Calculated properties

According to DFT-PBEsol, MnPt3Ni2 in P2/m has an average Mn-site bond length (12 nearest neighbors) of 2.665 angstrom.